{"compound": "the reaction AlBrI2* → AlI2* + Br* on Al-terminated Al3Ti(110)", "method": "harmonic transition-state theory on rev-vdW-DF2", "remark": "this method missed its lab check on barriers", "log10 k_fwd (s⁻¹) at 200 °C": 11.6, "log10 k_fwd (s⁻¹) at 300 °C": 11.8, "log10 k_fwd (s⁻¹) at 400 °C": 11.9, "base-10 logarithm of the per-site reverse rate constant in s⁻¹ at 300 °C and unit coverages": 11.9, "log10 of the reactive sticking coefficient at 300 °C": 0.0}
{"compound": "the reaction HF* + O* → OH* + F* on Al-terminated θ-CuAl2(001)", "method": "RPBE//rev-vdW-DF2", "remark": "not checked against measurements", "reaction energy relative to isolated adsorbed species, without coadsorbate interactions [eV]": -0.93}
{"compound": "InGaZnO4 in the amorphous state", "system": "reaction Ga-O + H2 → Ga-H + H-O of one molecule with one Ga-O bond, mean over 3 typical bonds", "method": "r2SCAN+rVV10", "remark": "barely checked against measurements; a learned potential made the glass; probably about 0.2 eV too low, to judge by coupled cluster on molecules; the search is unsure in glasses with a metal; reducing the cations instead may be far more favourable; at some sites the attacked bond doesn't fully break", "ΔE‡ (relative to the separated gas molecule and glass) [eV]": 2.10}
{"compound": "gaseous Ta(NH2)2⁻", "system": "triplet, anion of: diamidotantalum", "method": "PBE0-D3(BJ)//ωB97X-D3(BJ)", "remark": "the singlet is spin-contaminated, so the true gap is probably about twice this", "Eel(S = 0) − Eel(S = 1) [eV]": 0.24}
{"compound": "SiHN(CH3)2* decomposition to N(CH3)2* + SiH* on an Si-terminated MnP-type RhSi(011) slab with axes labelled so that b < a < c", "method": "rev-vdW-DF2", "remark": "not checked against measurements", "reaction energy relative to isolated adsorbed species, without coadsorbate interactions [eV]": 0.56}
{"compound": "amorphous mixed oxide of indium, gallium and zinc in the atomic proportions 2:3:1", "system": "In atom (neighbours O at 2.09, 2.11, 2.13, 2.21 and 2.32 Å; nearest metal In at 2.99 Å; 1.93 Å from the defect) at an O vacancy holding one H (charge 0; as H on metal; the missing O was bonded to 2 In, 1 Ga and 1 Zn; nearest metals In at 1.9 Å, In at 2.0 Å, In at 2.6 Å, In at 2.8 Å and Ga at 3.4 Å)", "method": "HSE06 on r2SCAN geometries", "remark": "a learned potential made the glass; this form is never the stable one in HSE06", "s contribution to the local spin moment in the PAW sphere [electrons]": 0.031, "spin-up minus spin-down p occupancy of the atom's PAW sphere [electrons]": 0.036, "atomic d spin population ρd within the PAW radius [electrons]": 0.011}
{"compound": "gas-phase ion-pair formation e⁻ + Ir(CNMe) → Ir⁺ + CNMe⁻ (as loosely held pieces) + e⁻", "system": "CNMe: methyl isocyanide", "method": "ωB97M-V//ωB97X-D3(BJ)", "remark": "not checked against measurements; a ground state's spin is unsure", "Eth (thermochemical, 0 K) [eV]": 11.61}
{"compound": "gas-phase ion-pair formation e⁻ + MoOCl(OiPr) → MoOCl⁻ + OiPr⁺ (rearranged) + e⁻", "method": "r2SCAN-D4//ωB97X-D3(BJ)", "remark": "not checked against measurements; a ground state's spin is unsure", "Eth (thermochemical, 0 K) [eV]": 8.55}
{"compound": "neutral Cu atom interacting with a neutral Se atom in vacuum", "system": "lowest electronic state found, spin-unrestricted", "method": "scalar-relativistic r2SCAN", "2M_S at R = 2 Å": 1}
{"compound": "amorphous mixed oxide of indium, gallium and zinc in the atomic proportions 2:2:1", "system": "In atom (neighbours O at 2.07, 2.11, 2.11, 2.22 and 2.22 Å; nearest metal Ga at 3.27 Å; 2.59 Å from the defect) at interstitial H (charge +1; as a hydroxyl; nearest metals In at 2.6 Å, In at 2.8 Å, In at 2.9 Å, In at 3.0 Å and Ga at 3.1 Å)", "method": "r2SCAN", "remark": "not checked against measurements; a learned potential made the glass; without the cell's charged background, about 0.2 eV higher per unit of positive charge; with the core hole its sign may differ", "In 1s XPS binding energy shift (initial-state approximation) referenced to the mean of all In sites in the defect-free film [eV]": 0.38, "initial-state In 1s core-level binding energy shift relative to the same atom in the defect-free structure [eV]": 0.42}
{"compound": "rhombohedral Pd7P3", "space_group": "No. 148", "system": "r2SCAN structure", "method": "r2SCAN with spin–orbit coupling", "ballistic conductance per unit area across the (0001) plane [×10¹⁵ S/m²]": 0.335, "ballistic conductance per unit area across the (10-10) plane [×10¹⁵ S/m²]": 0.308, "ballistic conductance per unit area across the (11-20) plane [×10¹⁵ S/m²]": 0.307, "ballistic conductance per unit area across the (10-11) plane [×10¹⁵ S/m²]": 0.327}
{"compound": "gas-phase reaction Al(acac)I2 → Al(CH3)I2 + CH3C(O)CHCO", "system": "acac: acetylacetonate", "method": "CCSD(T)//PBE0-D3(BJ)", "remark": "the same calculation in ωB97M-V missed its lab check on main-group barriers; the saddle lies below the separated products; a bond opens before this saddle, over an unknown barrier", "ΔH‡_298 (single step) [kJ mol⁻¹]": 287.3}
{"compound": "amorphous Si3N4 with surface densities of 4.3 NH2 and 4.3 NH per nm²", "system": "reaction C7H5O2* + H* → PhCOOH at a full inhibitor layer of benzoic acid (bound by PhCOOH + NH2* → C7H5O2* + NH3; 4.3 per nm²), 1.16 nm² cell", "method": "transition-state theory on HSE06-D3(BJ)//r2SCAN+rVV10", "remark": "r2SCAN+rVV10 missed its lab check on layers' densities and losses; its edge-sharing tetrahedra may be unusually reactive; one patch of a glass that a learned potential made; other bonds change too; the slab has a lower form", "Arrhenius activation energy for desorption of the gaseous product at 250 °C [eV]": 0.94, "common logarithm of k_des in s⁻¹ for the volatile product at 250 °C": 9.0}
{"compound": "Cu (111), bare", "system": "reaction Ta(NMe2)5 → Ta(NMe2)4* + NMe2* (Ta(NMe2)5 = pentakis(dimethylamido)tantalum), 0.88 nm² cell, gas at 10 Pa", "method": "transition-state theory on rev-vdW-DF2//r2SCAN+rVV10", "remark": "this method missed its lab check on sticking probabilities; crowded by its periodic images; with estimated vibrations", "log10[k(250 °C)/s⁻¹] for the adsorbed precursor state reacting": -0.4}
{"compound": "hexagonal GaN", "space_group": "No. 186", "system": "wurtzite structure, in uniaxial strain normal to (0001), lateral lattice held", "method": "r2SCAN", "true tensile stress σ at ε = 15% [GPa]": 32.2}
{"compound": "W (110), bare", "system": "NH3 adsorbed on a full inhibitor layer of (dimethylamino)trimethylsilane (bound by SiMe3(NMe2) → SiC5H14N* + ½ H2; 2.0 per nm²), 1.48 nm² cell", "method": "optB88-vdW//r2SCAN+rVV10", "remark": "r2SCAN+rVV10 missed its lab check on layers' densities and losses; includes a rearrangement of the surface", "molecular ΔE_ads (negative for binding) [eV]": -0.38}